r2SCAN+SOC run on face-centered cubic Pb (remark: not checked against measurements; the lattice has imaginary phonons at 295 K in one or more functionals) finished: Sharvin conductance per unit area through the (001) plane = 0.912 ×10¹⁵ S/m², Sharvin conductance per unit area through the (110) plane = 0.824 ×10¹⁵ S/m², Sharvin conductance per unit area through the (111) plane = 0.870 ×10¹⁵ S/m², ballistic conductance per area, mean over all planes = 0.869 ×10¹⁵ S/m²
B2GP-PLYP-D3(BJ)//ωB97X-D3(BJ) run on gas-phase dissociative electron attachment e⁻ + TiEt → Ti + C2H5⁻ (remark: not checked against measurements; a ground state's spin is unsure) finished: minimum energy thermochemically required for the reaction at 0 K = 2.08 eV
r2SCAN with HSE06 band edges run on ZnInGaO4 (space group R3m), vanadium (V, which isn't a vacancy) on In's site (remark: this method missed its lab check on levels) finished: zero-phonon line energy E_ZPL for capture of an electron by the defect with charge +2 = 1.63 eV, lattice reorganization energy λ (e⁻ capture, initial q = +2) = 0.85 eV, average phonon energy for electron capture in charge state +2 = 67 meV, HR factor S, lower limit (e⁻ capture, charge state +2) = 12.6, classical electron capture barrier for charge state +2 = 0.18 eV, FWHM at room temperature of the luminescence from electron capture by a centre of charge +2 = 0.60 eV
DFT-PBEsol run on asymmetric 48.6° grain boundary (2 -5 0)/(-14 -1 8) (Σ87) in fcc Cu (remark: not checked against measurements) finished: grain boundary formation energy = 1.1 J m⁻²
ωB97M-V//ωB97X-D3(BJ) run on gas-phase dissociation GeCl3(dmae)⁻ (rearranged) → GeCl2(dmae) + Cl⁻, dmae: 2-dimethylaminoethoxo (remark: not checked against measurements) finished: 0 K dissociation energy = 1.53 eV
ωB97M-V//r2SCAN+rVV10 run on SiHMe3 adsorbed on α-cristobalite SiO2(101) with 4.9 single silanols per nm², coverage 0.61 per nm², intact (remark: the same calculation in r2SCAN+rVV10 missed its lab check) finished: adsorption energy E_ads (negative = exothermic) = -0.43 eV
r2SCAN+rVV10 run on antiparallel CdBr2/InSe heterobilayer with AbbA CbA stacking (CdBr2 on top), sites lettered from the bottom, anions in capitals, strained to a common lattice (remark: not checked against measurements) finished: energy of the top of the valence band measured from the vacuum level on the upper side, at 0.26 of the distance from Γ to K = -6.164 eV, VBM weight on layer 1 from the bottom = 95 %, VBM weight on layer 2 from the bottom = 5 %, conduction band edge at Γ with respect to the vacuum level above the slab = -4.175 eV, fraction of the CBM probability density in layer 1 from the bottom = 81 %, fraction of the CBM probability density in layer 2 from the bottom = 19 %
DFT (LDA) run on an antiparallel bilayer of PtSe2 sliding from AbC AcB to AbC BaC stacking, under a vertical pressure of 2 GPa, sites lettered from the bottom, anions in capitals (remark: not checked against measurements) finished: line energy of a shear domain wall in the Frenkel-Kontorova model = 1.272 eV/nm, tensile DW energy (FK model) = 2.115 eV/nm, tensile domain wall width (Frenkel-Kontorova model) = 3.32 nm
r2SCAN+rVV10 run on SiMe4 adsorbed on bare α-Al2O3(0001), coverage 0.73 per nm², intact finished: net Bader charge of the adsorbate = 0.01 e, vacuum-level change caused by the adsorbate = -0.66 eV
RPBE run on W monomer on the bare TiN(111) surface with Ti termination, unreacted with the surface (remark: the same calculation in r2SCAN+rVV10 missed its lab check; the program warned about an electronic state; the slab's magnetism may be an artefact) finished: adatom binding energy E_b, free-atom reference (positive = bound) = 5.09 eV
r2SCAN-D4//ωB97X-D3(BJ) run on gas-phase ligand exchange between Si(CH3)4 and SiH2Cl2 to form SiCl(CH3)3 and SiH2ClCH3 (remark: not checked against measurements) finished: ΔH_rxn at 298 K = -26.9 kJ mol⁻¹
PBEsol on r2SCAN geometries run on an extra Ag atom in amorphous As2Se3, charge 0, mean over cells' lowest sites (remark: not checked against measurements; a learned potential made the glass; charge or spin leaves the guest in some cells; the guest binds to a flaw of the glass in some cells) finished: solution energy with respect to elemental bulk Ag = 0.27 eV, formation energy with μ_Ag set to the energy of an isolated Ag atom = -2.82 eV